Simulation summary

Crystal & Space group & Theory & Remark & Formation energy [eV per atom] \\
\hline
Au1 Cd1 K1 S2 & P2/c & SCAN+rVV10 & doubtful: it includes the strain energy of another functional's geometry & -0.9 \\
Ag1 Hg2 S4 Tl1 & I-42m & PET-OMat-S (machine-learned potential) & - & -0.1 \\
Al2 Mn1 Pd1 & P4/mmm & vdW-DF-C09 & doubtful: it includes the strain energy of another functional's geometry & -0.5 \\
Zr3NbS8 & R-3m & LDA & doubtful: it includes the strain energy of another functional's geometry & -1.5 \\
Ag8 Ca1 Mg4 Sr1 & P4/mmm & r2SCAN+D4 & doubtful: it includes the strain energy of another functional's geometry & -0.2 \\
N3 Sr2 Ta1 & C2/c & r2SCAN+SOC & doubtful: it includes the strain energy of another functional's geometry & -1.4 \\
Co1 Ru1 Si2 Ti2 & Pmn2₁ & HSE06 & doubtful: it includes the strain energy of another functional's geometry & -0.8 \\
LaScRhSi2 & I-4m2 & r2SCAN+SOC & - & -1.0 \\